{"formula": "AgSn2", "sg": "Fm-3m", "xc": "PBE", "bulk modulus [GPa]": 54}
{"formula": "TaNbC2", "sg": "C2/m", "xc": "MACE-MPA-0 (machine-learned potential)", "bulk modulus [GPa]": 359}